First-principles data

compound  space group  theory  remark  magnetization M [μB per atom]
HgMn3Se2Te2  No. 156  PBEsol  not the ground state  1.9
Al2TiIn3Sb6  No. 25  optB88-vdW  -  0.1